DFT results

r2SCAN+rVV10 shifted to the HSE06 gap run on C20H16N4O16Yb2 (P-1) finished: direct absorption edge (α = 1 μm⁻¹) = 3.38 eV, computed absorption onset relative to the band gap = 0.01 eV, direct absorption edge (α = 10 μm⁻¹) = 3.42 eV, direct optical absorption coefficient α at λ = 589 nm = 0.00 per μm, ideal solar conversion efficiency of a 0.5 micron thick PV cell without phonon-assisted absorption = 1.7 %
r2SCAN run on Rb3LaPu2O9 (P3m1) finished: energy above the ground-state hull = 52 meV/atom, cohesive energy per atom = 5.23 eV/atom, ρ = 6.77 g cm⁻³, E_form (SOC) = -2.751 eV/atom
r2SCAN shifted to the HSE06 gap with spin–orbit coupling run on monoclinic potassium hexabromotellurate finished: computed absorption onset relative to the band gap = 0.18 eV, direct absorption edge (α = 10 μm⁻¹) = 2.94 eV, direct optical absorption coefficient α at λ = 589 nm = 0.00 per μm, ideal solar conversion efficiency of a 0.5 micron thick PV cell without phonon-assisted absorption = 7.2 %
r2SCAN run on SrCuAu (P-6m2) finished: unscreened plasma energy of the conduction electrons = 5.13 eV, minimum unscreened ħω_p over polarizations = 4.08 eV, lowest plasmon energy ħω_pl = 7.73 eV, −ε_1/ε_2 at 633 nm = 0.37, percentage of solar radiation absorbed by an opaque slab = 42 %, fraction of daylight transmitted by a 10-nm-thick film = 42 %
r2SCAN+U run on K3Cr(OH)6 (R-3c) finished: closest O–H contact distance = 0.96 Å, closest Cr–O contact distance = 2.02 Å, closest K–O contact distance = 2.71 Å
r2SCAN+rVV10 run on CaAg2PbCl8 (P2/m) finished: computed band gap including spin-orbit coupling = 0.00 eV
r2SCAN+U shifted to the HSE06 gap run on Ca3NiTiO6 (R-3c) finished: refractive index at 589 nm (E ⊥ c) = 2.03, refractive index for 589 nm light polarised parallel to the c-axis = 2.12
r2SCAN run on KRuO3 (R-3) finished: effective hole mass parallel to the ab plane = 1.1 m_e